First-principles data

CdBrCl in #160 was studied in r2SCAN+rVV10, where its Cd 4d orbital occupancy per atom equals 10, its VBM-referenced center of mass of the occupied Cd 4d partial DOS equals -6.88 eV, its Br 4p orbital occupancy per atom equals 5.6, its VBM-referenced center of mass of the occupied Br 4p partial DOS equals -1.27 eV, its Cl 3p orbital occupancy per atom equals 5.7 and its VBM-referenced center of mass of the occupied Cl 3p partial DOS equals -1.92 eV.
Sc3Mg3Pd2 in #189 was studied in r2SCAN, where its average volume of scandium atoms by Bader partitioning equals 13.5 Å3, its average volume of magnesium atoms by Bader partitioning equals 15.9 Å3 and its average volume of palladium atoms by Bader partitioning equals 38.2 Å3.
Ba2NiZrS5 in #36 was studied in r2SCAN+rVV10, where its K/μ equals 2.02, its P-wave velocity V_P equals 4.32 km s⁻¹, its sound velocity v_T (shear mode) equals 2.36 km s⁻¹, its mean sound velocity v_m equals 2.63 km s⁻¹, its Debye temperature equals 270 K and its amorphous limit of the lattice thermal conductivity equals 0.60 W/(m K).
RbKCd3O4 in #8 was studied in r2SCAN shifted to the HSE06 gap, where its long-wavelength refractive index equals 2.00, its electronic dielectric constant equals 3.98, its real part of the complex refractive index at 589 nm equals 2.25, its optical anisotropy Δn in the long-wavelength limit equals 0.075, its Δn at 589 nm equals 0.105 and its absorption threshold for vertical transitions at α = 1 μm⁻¹ equals 1.78 eV.